Computed values

Q: What does r2SCAN with semicore states give for an In atom (bonded to 5 O at 2.03 to 2.25 Å) in amorphous InGaZnO4 of low density (5.53 g/cm³) (defect-free, quenched sample 6) (remark: such values missed their lab check, which had only other elements; a learned potential made the glass)?
A: The C_Q(¹¹⁵In) is -238 MHz.